DFT results

Task: estimate the HISS result for V_O with added S near the a-Al$_{2}$O$_{3}$/a-InGaZnO$_{4}$ interface (at a depth of 2.4 Å in amorphous InGaZnO$_{4}$ from interface 1) (remark: one site in one model; a metastable level in HSE06; the same calculation in HSE06 missed its lab check).
Answer: transition level above valence band of amorphous InGaZnO4 (+1/0) 1.24 eV

Q: What does r2SCAN meta-GGA give for a vacant O site with 2 additional Cl near the a-SiO$_{2}$/a-InGaZnO$_{4}$ interface (model #2) (at a depth of 1.2 Å in amorphous InGaZnO$_{4}$ from interface 1) (remark: one site in one model; includes a wider rearrangement of the stack; the same calculation in HSE06 missed its lab check)?
A: The transition level above valence band of amorphous InGaZnO4 (+2/0) is 0.44 eV.